Calculations on a two-dimensional (2D) nanosheet of tetragonal CuSnO2 [P4mm] (3-layer) with PBE+D3(BJ) (remark: doubtful) yield an average interlayer distance d of 4.324 Å.

With PBE+D3(BJ), we obtain for monoclinic ordered InTe0.5Se0.25S0.25 [Pm] an average interlayer distance d of 8.609 Å.